Calculations on C₃₀H₂₆Co₃O₁₆ (P1̄, triclinic) with r2SCAN+rVV10 shifted to the HSE06 gap yield a refractive index at long wavelengths of 1.73, an electronic permittivity of 2.99, a refractive index at 589 nm of 1.78, a birefringence at long wavelengths of 0.163, a birefringence at 589 nm of 0.180 and a Abbe number of 16. Calculations on Pr2Br5 (P21/m) with r2SCAN+rVV10 yield an elastic constant (C44) of 21.5 GPa, an elastic constant (C55) of 19.4 GPa, an elastic constant (C66) of 17.9 GPa, an elastic constant (C15) of -4.0 GPa, an elastic constant (C25) of -3.2 GPa and an elastic constant (C35) of -10.5 GPa. Calculations on CuGaRhS4 (P4122) with r2SCAN yield a theoretical band gap of 0.00 eV. Calculations on Ba₂(O₂)F₂ (C2/m, monoclinic) with r2SCAN + spin-orbit coupling yield a valence spin splitting of 0.00 meV, a valence spin splitting coefficient α of 0.00 eV Å, a conduction spin splitting of 0.00 meV and a conduction spin splitting coefficient α of 0.00 eV Å.